{"formula": "BaPdBi2O6", "sg": "R3, rhombohedral", "xc": "r2SCAN+D3(BJ)-ATM", "hole effective mass (harmonic mean over directions) [m₀]": 1.804}
{"formula": "ordered Sr0.75Ca0.25Cl2", "sg": "Pm-3m, cubic", "xc": "rVV10", "hole effective mass (harmonic mean over directions) [m₀]": 1.030, "GH [GPa]": 14.07, "Hill Young's modulus EH [GPa]": 37.82, "highest Γ-point phonon frequency of the simulation cell [cm-1]": 219.7, "alloy formation enthalpy from the Fm-3m parent compounds SrCl2 and CaCl2 [meV/atom]": 4.904, "Hill-averaged Poisson ratio": 0.344}
{"formula": "Zn2GeSiSb3P", "sg": "P1", "xc": "DFT-LDA", "remark": "doubtful: the gap is so narrow that the bands may be inverted", "hole effective mass (harmonic mean over directions) [m₀]": 0.118}
{"formula": "Na2SrBiF", "sg": "P4/mmm, tetragonal", "xc": "GGA-PBEsol", "remark": "doubtful: the gap is so narrow that the bands may be inverted", "hole effective mass (harmonic mean over directions) [m₀]": 0.221}
{"formula": "ZnCd3STe3", "sg": "R3m", "xc": "r2SCAN meta-GGA", "hole effective mass (harmonic mean over directions) [m₀]": 0.231}
{"formula": "ordered AuAlS0.5Se1.5", "sg": "C2, monoclinic", "xc": "r2SCAN meta-GGA", "hole effective mass (harmonic mean over directions) [m₀]": 1.067}
{"formula": "ordered NaInS1.5Se0.5", "sg": "C2, monoclinic", "xc": "r2SCAN+SOC", "hole effective mass (harmonic mean over directions) [m₀]": 0.680}
{"formula": "Rb2CdGeSe4", "sg": "I-42m", "xc": "GGA-PBEsol", "hole effective mass (harmonic mean over directions) [m₀]": 0.597, "GH [GPa]": 10.96, "Hill Young's modulus EH [GPa]": 28.23, "elastic modulus C11 [GPa]": 38.21, "elastic modulus C12 [GPa]": 11.72}
{"formula": "Li5PSe", "sg": "P4/mmm, tetragonal", "xc": "SCAN", "remark": "doubtful", "hole effective mass (harmonic mean over directions) [m₀]": 0.480}
{"formula": "RbTl2CO3F", "sg": "P21/m, monoclinic", "xc": "r2SCAN meta-GGA", "remark": "doubtful", "hole effective mass (harmonic mean over directions) [m₀]": 3.914}
{"formula": "Sc2In2Al3N7", "sg": "R3m, rhombohedral", "xc": "optPBE-vdW", "hole effective mass (harmonic mean over directions) [m₀]": 0.648}
{"formula": "Cs2LaBiTe4", "sg": "P2/m, monoclinic", "xc": "vdW-DF-cx", "hole effective mass (harmonic mean over directions) [m₀]": 0.541}